Calculated properties

r2SCAN gives Fe_Rh in K4RhO5 [I4, tetragonal] (1 in 4) (remark: doubtful: two programs disagree under PBEsol) a total spin moment per cell of 13 μ_B.
HSE06 gives InGa3AsSb3(11-20) [R3m, rhombohedral] (4.3 Å film) a calculated E_gap of 1.7 eV.